Within GGA-PBEsol, BaTiP2S8 in P-3 is found to have a ΔEf of -0.86 eV atom⁻¹.

Within GGA-PBEsol, SrAsH in P21/m (-1.6% biaxial strain in the (010) plane) is found to have a V/N of 21.0 Å³ per atom.

YLaPdCu in F-43m was studied in GGA-PBEsol, where its V/N equals 22.1 Å³ per atom.

MgLu2Zn in Fm-3m was studied in HSE06, where its softest optical mode frequency at q = 0 (negative if unstable) equals 99.84 cm⁻¹.

Within BEEF-vdW, La2CuAu in Amm2 is found to have a DOS within ~0.2 eV of EF of 0.997 states/eV per atom and a Fermi velocity averaged over the Fermi surface of 2.863 10⁵ m/s.

CsNaMnTe2 in I-4m2 was studied in r2SCAN+rVV10, where its V/N equals 34.8 Å³ per atom.

YAl2GaN4 in Pm was studied in r2SCAN+SOC, where its ΔEf equals -1.24 eV atom⁻¹.

Within GGA-PBEsol, Ba2Pb3SnS6 in C2 (remark: doubtful) is found to have a hole conductivity effective mass (directional harmonic mean) of 0.249 m₀.

Within r²SCAN, IrPdSi in F-43m is found to have a ΔEf of -0.63 eV atom⁻¹.

Pd2CuAl in Cmmm was studied in GGA-PBEsol, where its softest optical mode frequency at q = 0 (negative if unstable) equals -34.82 cm⁻¹.

Mg5Y3 in I4/mmm was studied in GGA-PBEsol, where its second-order elastic constant C33 equals 56.48 GPa, its second-order elastic constant C44 equals 43.47 GPa, its Poisson's ratio νH in the Hill approximation equals 0.255, its polycrystalline longitudinal sound velocity equals 4.912 km s⁻¹, its polycrystalline shear wave velocity equals 2.817 km s⁻¹ and its θD from elastic constants equals 316.9 K.

AgIn3Sb2Te2 in P-4m2 was studied in r2SCAN+SOC, where its ΔEf equals -0.30 eV atom⁻¹.